Calculated properties

B2GP-PLYP-D3(BJ)//ωB97X-D3(BJ) gives the gas-phase dissociative electron attachment e⁻ + AsMe2(iPr) → AsMe(iPr)⁻ + CH3 (remark: not checked against measurements) a thermochemical onset at 0 K of 1.95 eV. HSE06 + Boltzmann transport with a constant relaxation time predicts that SrHg₂ (Imma) (r2SCAN-relaxed structure, a < b < c) (remark: the same calculation in r2SCAN missed its lab check on Hall coefficients for a constant mean free path; a component's sign depends on the scattering that is assumed) has an ordinary low-field Hall coefficient RH for B ∥ a at 295 K (negative for electrons) of 2.86 ×10⁻¹⁰ m³/C, a normal Hall coefficient at 295 K (low field along b, negative for n-type conduction) of 16.8 ×10⁻¹⁰ m³/C, a 295 K low-field ordinary Hall coefficient (B along c, electrons negative, holes positive) of 1.95 ×10⁻¹⁰ m³/C and a 295 K ordinary Hall coeff. (low field, avg. over directions, − for electrons, + for holes) of 7.19 ×10⁻¹⁰ m³/C. GGA-PBEsol predicts that random substitution of aluminum by silicon in Al (Fm3̄m) (c = 5.8/100 per lattice site) has a Fermi-level DOS per atom of 0.41 states/(eV atom). GGA-PBEsol predicts that C14 ScOs₂ (remark: not checked against measurements) has a product of bulk resistivity and electron mean free path for current along a, with constant mean free path of 16.4 ×10⁻¹⁶ Ω m², a ρλ along the c axis at constant λ of 5.88 ×10⁻¹⁶ Ω m² and a direction-averaged ρ₀λ product (constant mean free path approximation) of 10.3 ×10⁻¹⁶ Ω m². rev-vdW-DF2 gives the elementary step CH₃CH* → CH₂CH* + H* at the Ni/Si-terminated (111) surface of NiSi a breaking C-H bond distance at the TS of 1.47 Å, a magnitude of the imaginary vibrational wavenumber at the saddle point, slab kept rigid of 1175 cm⁻¹, a Q_ads^TS (Bader, net) of -1.49 e and a ΔZPE‡ (forward) of -0.16 eV. optB88-vdW//rev-vdW-DF2 predicts that the reaction Ti(N(CH3)2)2Cl* + AlH(CH3)2Cl* → TiH(N(CH3)2)2Cl* + Al(CH3)2Cl* on Al-terminated γ-TiAl(110) (remark: this method puts whole depositions too far uphill; a bond is so stretched that an adsorbate may be little more than its pieces) has a reaction energy E_rxn, non-interacting separate adsorbates of -0.43 eV. DD-RSH-CAM gives P on O's site in HfO2 (Pca21) (on the 4a site with 3 Hf + 1 O neighbours at a mean 2.21 Å) a nearest-neighbour distance dNN of P (neighbour: O), charge +7 of 1.65 Å, a P displacement from the ideal lattice site, charge state +7 of 1.73 Å, a nearest-neighbour distance dNN of P (neighbour: O), charge +3 of 1.63 Å, a P displacement from the ideal lattice site, charge state +3 of 1.15 Å, a nearest-neighbour distance dNN of P (neighbour: O), charge +1 of 1.72 Å and a P displacement from the ideal lattice site, charge state +1 of 0.72 Å. r²SCAN predicts that an O atom (bonded to 2 Ga and 1 Zn; 2.72 Å from the defect) at an O vacancy holding one H (charge -1; as H on metal; the missing O was bonded to 2 Ga and 1 Zn; nearest metals Ga at 1.9 Å, Zn at 2.5 Å, Ga at 2.9 Å, Ga at 3.1 Å and In at 3.6 Å) in amorphous InGaZnO4 (remark: such values missed their lab check; a learned potential made the glass; metals trap two of the electrons, and in HSE06 such forms are almost never as stable as charge +1; includes a lasting rearrangement of the glass) has a ¹⁷O quadrupole coupling C_Q (eQV_zz/h) of 6.04 MHz and an electric-field-gradient (EFG) asymmetry η of 0.49. transition-state theory on HSE06-D3(BJ)//r2SCAN+rVV10 gives the reaction O-H* + HfCp(NMe2)3 → O-Hf(C5H5)(NMe2)2* + HNMe2 (HfCp(NMe2)3 = (cyclopentadienyl)tris(dimethylamido)hafnium) at a full inhibitor layer of trimethoxy(propyl)silane (bound by Si(nPr)(OMe)3 + H* → SiC5H13O2* + CH4O; 2.8 per nm²), less one molecule per cell, on a-SiO₂ (4.1 OH/nm²) (supercell area 1.45 nm², p_gas = 10 Pa) (remark: not checked against measurements; from a constrained structure, not a true saddle; one patch of a glass that a learned potential made; the slab has a lower form; the top may be a constrained point on the way into the layer; with estimated vibrations) an Arrhenius activation energy for reaction from the adsorbed state (250 °C) of 1.29 eV, a log k (base 10, k in s⁻¹) for the surface reaction from the adsorbed state at 250 °C of -2.2 and a log10 of the reaction probability per impingement at T = 250 °C of -13.2. RPBE gives the Σ19 (331)[1-10] symmetric tilt grain boundary in CsCl-type IrAl (remark: not checked against measurements) an interfacial work of separation of 2.48 J/m^2. r2SCAN+rVV10 gives HCl adsorbed on fluorinated MgO(111), with 13.1 bridging F per nm² (coverage 1.09 per nm², intact) an adsorbate charge state from Bader charge analysis (net charge, electron gain negative) of 0.00 e and an E_vac(after adsorption) − E_vac(before adsorption) of 0.41 eV. PBEsol ΔSCF on r2SCAN geometries gives an N atom (bonded to 6 Ti at 2.00 to 2.21 Å; bonded to the added Ti; in the electrode's outer plane against the amorphous HfO2) at Ti on Hf's site (2.1 Å into the amorphous HfO2 from the electrode's outer plane) in a stack of a-HfO₂/a-SiO₂ between TiN(001) electrodes with 1.7 extra O atoms per nm² (remark: atoms' shifts narrowly missed their lab check; one small model of the interface; includes a wider rearrangement of the stack) a Fermi-level-referenced N 1s binding energy (calibrated with one measured line) of 397.55 eV, a N 1s core-level shift (CLS) referenced to the mean binding energy within the electrode in the absence of the defect of 0.15 eV, a N 1s ΔBE (initial-state part, ref. mean BE inside the electrode without the defect) of 0.10 eV and a final-state (FS) part of the nitrogen 1s photoemission shift from the average line inside the electrode before the defect is introduced of 0.05 eV. r²SCAN gives an O atom (bonded to 3 In and 1 Zn; 3.26 Å from the defect) at an O vacancy holding one H (charge +1; as H on metal; the missing O was bonded to 4 In; nearest metals In at 2.1 Å, In at 2.2 Å, In at 2.6 Å, In at 3.0 Å and In at 3.5 Å) in amorphous In-Zn oxide (In:Zn = 2:1) (remark: such values missed their lab check; a learned potential made the glass; the sign means little, as η is near 1) a ¹⁷O quadrupole coupling C_Q (eQV_zz/h) of 3.36 MHz and an electric-field-gradient (EFG) asymmetry η of 0.91. ωB97M-V/SMD//B3LYP-D4 predicts that the second intermediate in the aqueous cleavage of the Ge-O bond of Ge(OH)3-OSiH3 (a cluster model of SiGe's oxide) by acetic acid (3 further explicit waters, etchant at 1 mol/L, associative path; at this point: adduct) has a Wiberg bond index of the Ge–O bond to the leaving group of 0.33, a charge of the central Ge in Knizia's intrinsic atomic orbital scheme of 1.73 e and an IAO-derived partial atomic charge on the O being displaced of -0.84 e. CCSD(T)//ωB97X-D3(BJ) gives the gas-phase dissociative electron attachment e⁻ + SeH(OtBu) → SeH + OtBu⁻ (remark: not checked against measurements) a thermochemical onset at 0 K of 0.38 eV. r2SCAN ΔSCF gives As on N's site in β-Si3N4 (P63/m) (charge 0, on the N site with 3 Si at 1.73 to 1.74 Å, atom: N with 3 Si at 1.75 to 1.76 Å, 4.8 Å from the defect) (remark: such values missed their lab check) a N 1s XPS chemical shift vs. the equivalent site in the defect-free crystal of 0.23 eV, a N 1s core-level shift with respect to the site-averaged pristine bulk value of 0.33 eV, an initial-state N 1s binding-energy shift with respect to the corresponding site in the pristine crystal of 0.34 eV and a core-hole screening component of the nitrogen 1s XPS chemical shift vs. the same crystallographic site in the defect-free crystal of -0.11 eV. DD-RSH-CAM gives Sn on Se's site in 2H-WSe2 (P63/mmc) (remark: a charge may not be stable) a (0/1+) charge transition level above the VBM of 0.09 eV and a (0/1+) charge transition level below the CBM of 1.42 eV. LAK on r2SCAN geometries gives W-doped SnO₂ (P42/mnm, 2.08% of Sn sites substituted, 5.7×10²⁰ cm⁻³) (periodic dopants in the neutral charge state, lattice vectors of the r2SCAN-relaxed undoped host, spin-orbit effects omitted) (remark: not checked against measurements) a mean energy of the minority-spin W d level in the conduction band (above the valence band edge) of 3.84 eV, a bottom of the minority-spin W d level in the conduction band (above the valence band edge) of 3.65 eV, a top of the minority-spin W d level in the conduction band (above the valence band edge) of 4.02 eV, a fractional occupation of the conduction-band W d level in the minority spin channel of 0.0 % and a share on W of the minority-spin W d level in the conduction band of 64 %. r2SCAN + a Boltzmann size-effect model predicts that RuSb (Pnma) ((101) top surface, current in that plane and perpendicular to [010], single crystal with fully diffuse surfaces) (remark: not checked against measurements; its bulk resistivity comes from a calculation that missed its lab check) has a square-wire resistivity at 295 K and 5 nm linewidth of 107 micro-ohm cm, a square-wire resistivity at 295 K and 10 nm linewidth of 94.7 micro-ohm cm and a square-wire resistivity at 295 K and 20 nm linewidth of 88.5 micro-ohm cm. ωB97M-V/SMD//B3LYP-D4 predicts that the aqueous oxidation of the Ge-Si bond of GeH-Si at a corner of a ten-atom cage cut from silicon and capped with H, as on a (111) face, with Si elsewhere (a cluster model of SiGe) by H2O2 (stepwise oxidation mechanism, 3 additional explicit waters, etchant concentration 1 mol/L) (remark: this method missed its lab check; in ωB97M-V/SMD it lies below a neighboring minimum, so is no barrier from that side) has a first transition-state Gibbs energy referenced to infinitely separated reactants (silicon–oxygen bond formation and 2 hydrogen transfers, 25 °C) of 94.0 kJ/mol. ωB97X-D3(BJ) predicts that gaseous FeI3⁻ (quintet, anion of: iron triiodide) has a Hirshfeld charge on Fe of 0.14 e, a net charge on each I atom from Hirshfeld population analysis of -0.38 e, a Hirshfeld atomic spin population of iron of 3.59 and a Hirshfeld spin population ρ_spin of each I of 0.14. GGA-PBEsol predicts that an adsorbed Cu monomer on Ta(110) stretched biaxially by 1.5% (remark: the same calculation in r2SCAN+rVV10 missed its lab check on metal adatoms) has an adatom adsorption energy, E_ads = E(slab+atom) − E(slab) − E(atom) of -4.031 eV. G0W0@r2SCAN + r2SCAN relaxation energies predicts that interstitial B in 3C-SiC (F-43m) (remark: a lower state may be missing; not converged with the cell's size; not checked against measurements) has a (1+/2+) charge transition level above the VBM of 1.73 eV. r2SCAN+rVV10 predicts that monoclinic P21/c ZrO₂ with 6.25% Ge substitution on the cation sublattice and 1.56% uncompensated vacancies on the O sublattice (stress-free, Zr₃₀Ge₂O₆₃ SQS supercell, one configuration) (remark: not checked against measurements) has an average low-frequency dielectric constant at constant strain of 19.5, a mean high-frequency relative permittivity of 4.90, a lowest eigenvalue of the clamped static dielectric tensor of 16.5, an intermediate principal value of the clamped static dielectric tensor of 20.0 and a largest principal static εr at constant strain of 21.9.